HSE06 run on alpha-quartz SiO2 in P3_221, no. 154, complex formed by B at the Si position and interstitial K (B_Si–K_i), charge +1, spin 1/2, about C1 symmetry, nucleus: K with 7 O at 2.44 to 2.93 Å, part of the defect, 2.44 Å from the atom with the most spin finished: quadrupole coupling eQVzz/h of ³⁹K = 3.74 MHz, field-gradient asymmetry η = 0.30, net spin on the atom (in its Voronoi cell) = -0.001 electrons, net d spin on the atom (in its PAW sphere) = -0.001 electrons